We ran r2SCAN with HSE06 band edges on Ho on Y's site in orthorhombic Y2TiO5 [Pnma] (site 4c at 0.12 0.25 0.22) and found that its number of unpaired spins in the +3 charge state (4f electrons not counted) is 1, its number of unpaired spins in the +2 charge state (4f electrons not counted) is 0.00, its number of unpaired spins in the +1 charge state (4f electrons not counted) is 1 and its number of unpaired spins in the 0 charge state (4f electrons not counted) is 0.00.